{"formula": "Sc3InN4", "sg": "I4/mmm", "case": "-1% uniaxial strain along [001]", "xc": "HSE06", "calculated Eg [eV]": 1.64}
{"formula": "Ta2Sn2S7Se", "sg": "P3m1", "xc": "HSE06+D3(BJ)", "incompressibility [GPa]": 51}
{"formula": "RuRh", "sg": "P4/mmm", "xc": "PBEsol", "incompressibility [GPa]": 323}
{"formula": "TiVMoSnS8", "sg": "P2/m", "xc": "PBEsol+DMFT", "maximum dynamically screened moment of a d shell in the paramagnetic state [μ_B]": 0.978, "instantaneous d-shell moment (maximum over sites) [μ_B]": 1.918, "quasiparticle mass enhancement": 1.730}
{"formula": "Mg2LaCu", "sg": "F-43m", "xc": "LDA", "mean atomic volume [Å^3/atom]": 21.3}
{"formula": "ZrMoSi2", "sg": "Pmm2", "xc": "LDA", "average DOS within approximately ±0.2 eV of the Fermi level [states/eV per atom]": 0.459, "average electron speed at the Fermi level [10⁵ m/s]": 5.331}
{"formula": "ordered Mg3In0.5Al0.5", "sg": "Amm2", "xc": "r2SCAN", "crystallographic density Dx [g/cm^3]": 2.767, "⟨dNN⟩ [Å]": 3.091, "lattice constant a [Å]": 5.023, "lattice constant b [Å]": 6.348, "lattice constant c [Å]": 10.83, "average In-site bond length (12 nearest neighbors) [Å]": 3.132}
{"formula": "PtZnIn", "sg": "F-43m", "xc": "r2SCAN", "ρ(300 K) [micro-ohm cm]": 7.3}
{"formula": "CoPtSe4", "sg": "P2/m", "case": "-3% uniaxial strain along [010]", "xc": "HSE06", "calculated Eg [eV]": 0.00}
{"formula": "NaAg4Cl5", "sg": "I4/mmm", "case": "+0.75% uniaxial strain along [001]", "xc": "PBEsol", "ΔE vs. the undeformed cell [meV/atom]": 0.161, "uniaxial stress (tension positive) [GPa]": 0.333}
{"formula": "Cs2SiGeH6", "sg": "Pm", "case": "on the lattice of Rb2SiGeH6", "xc": "HSE06+BSE", "lowest direct exciton binding energy [eV]": 0.554, "lowest optically allowed excitonic transition energy [eV]": 2.355}
{"formula": "KLi3TiS4", "sg": "P-43m", "xc": "PBEsol", "directional harmonic mean hole mass ⟨1/mh*⟩⁻¹ [m_e]": 2.064, "elastic tensor component C11 [GPa]": 44.03, "elastic tensor component C12 [GPa]": 14.89, "elastic tensor component C44 [GPa]": 0.23}
{"formula": "Ti6HfAl", "sg": "P-6m2", "case": "-0.5% biaxial strain in the (0001) plane", "xc": "r²SCAN+SOC", "average DOS within approximately ±0.2 eV of the Fermi level [states/eV per atom]": 0.811, "ΔE vs. the undeformed cell [meV/atom]": 0.603, "mean in-plane stress σ∥ (positive = tensile) [GPa]": -1.196}
{"formula": "HfZn", "sg": "P4/nmm", "xc": "PBEsol", "min. optical phonon freq. at Γ (imag. as negative) [cm⁻¹]": 97.26}
{"formula": "ordered Ga0.25In0.75As", "sg": "P2/m", "case": "at 6 GPa", "xc": "r2SCAN", "mean atomic volume [Å^3/atom]": 20.7}
{"formula": "MgHg2ZnSe4", "sg": "R3m", "case": "+0.8% uniaxial strain along [0001]", "xc": "PBEsol", "remark": "without LO-TO splitting", "highest phonon wavenumber at q = 0 (without LO–TO splitting) [cm⁻¹]": 288}
{"formula": "YCu2GeAs", "sg": "I4mm", "xc": "PBEsol", "average DOS within approximately ±0.2 eV of the Fermi level [states/eV per atom]": 0.480}
{"formula": "Ga5Al2PAs6", "sg": "R3m", "xc": "PBEsol", "elastic Debye temperature θD [K]": 356.1, "directional harmonic mean hole mass ⟨1/mh*⟩⁻¹ [m_e]": 0.134}
{"formula": "BaMg", "sg": "Pm-3m", "xc": "HSE06", "average DOS within approximately ±0.2 eV of the Fermi level [states/eV per atom]": 0.666, "average electron speed at the Fermi level [10⁵ m/s]": 6.358}
{"formula": "Co2P2SeS", "sg": "P2_1", "xc": "r²SCAN+rVV10", "formation energy per atom [eV per atom]": -0.57}
{"formula": "Ru4Al3Ge", "sg": "P4/mmm", "xc": "r2SCAN", "average DOS within approximately ±0.2 eV of the Fermi level [states/eV per atom]": 0.663, "polycrystalline shear modulus in the Voigt-Reuss-Hill approximation [GPa]": 109.0, "VRH-averaged elastic modulus E [GPa]": 281.4, "elastic tensor component C11 [GPa]": 373.0, "elastic tensor component C12 [GPa]": 156.8, "elastic tensor component C13 [GPa]": 148.8}
{"formula": "CrCo2Al", "sg": "Fm-3m", "case": "+2% biaxial strain in the (001) plane, other dimensions held", "xc": "rSCAN", "calculated Eg [eV]": 0.00, "measured": "unstrained CrCo2Al (L2_1, Fm-3m): band gap 0 eV (metallic, no gap)"}
{"formula": "Heusler MnFe2Si", "case": "+1.6% biaxial strain in the (110) plane", "xc": "r2SCAN", "remark": "doubtful", "min. optical phonon freq. at Γ (imag. as negative) [cm⁻¹]": 209.5}
{"formula": "TeO3", "sg": "R-3c", "case": "-4.5% biaxial strain in the (11-20) plane", "xc": "r²SCAN+D3(BJ)", "min. optical phonon freq. at Γ (imag. as negative) [cm⁻¹]": 220.9, "average ε∞": 4.368, "n_avg (long-wavelength limit, mean over directions)": 2.090}
{"formula": "lutetium orthovanadate", "sg": "Cmcm", "xc": "r²SCAN+D3(BJ)-ATM", "ε(0)": 11.4}
{"formula": "CaSiO2S", "sg": "P4mm", "xc": "DD-RSH-CAM", "calculated smallest valence-to-conduction band gap at the same k-point [eV]": 3.212}
{"formula": "LaPtIrGe2", "sg": "I-4m2", "xc": "r2SCAN", "phonon-limited basal-plane resistivity at 300 K [micro-ohm cm]": 85.36, "c-axis ρe-ph at 300 K [micro-ohm cm]": 52.51, "electron-phonon mass enhancement parameter λ": 0.887, "electron mean free path at 300 K [nm]": 3.514}
{"formula": "Fr2Ga2P2O", "sg": "C2/m", "xc": "HSE06", "calculated Eg [eV]": 1.84}
{"formula": "GaB2P2Sb", "sg": "P3m1", "case": "at 10 GPa", "xc": "PBEsol", "remark": "without LO-TO splitting", "highest phonon wavenumber at q = 0 (without LO–TO splitting) [cm⁻¹]": 781}
{"formula": "Ga5Al2SbAs6", "sg": "R3m", "xc": "PET-OMAD-S+D3(BJ) (machine-learned potential)", "incompressibility [GPa]": 68}
{"formula": "V6TaMo", "sg": "P4/mmm", "xc": "PBEsol", "mean atomic volume [Å^3/atom]": 13.8}
{"formula": "Mg4Zn3O7", "sg": "I4/mmm", "xc": "r2SCAN", "electron effective mass m* [m_e]": 0.39}